1. bare Cu(111) versus amorphous SiO2 with 4.1 OH per nm², initial uptake of tetrakis(ethylmethylamido)hafnium after the inhibitor butanethiol (100 Pa; a layer with a one-molecule gap in each cell wherever it stays), precursor at 10 Pa: transition-state theory on optB88-vdW//r2SCAN+rVV10 (no better than guessing on published processes) (remark: r2SCAN+rVV10 missed its lab check on sticking probabilities; first steps on ideal surfaces, not a film's selectivity; one patch of a glass that a learned potential made; the limits are for a further step that takes 1 s or no time; the slab has a lower form; this approach missed its lab check on selectivity; uptake on Cu(111) may be too high; uptake on SiO2 may be too high) lower limit of log10 of the uptake-rate ratio Cu(111)/SiO2 at 150 °C -22.8, lower limit of log10 of the uptake-rate ratio Cu(111)/SiO2 at 250 °C -20.0, upper bound for the uptake rate on Cu(111) relative to that on SiO2, as log10, at 150 °C -21.0, upper bound for the uptake rate on Cu(111) relative to that on SiO2, as log10, at 250 °C -18.5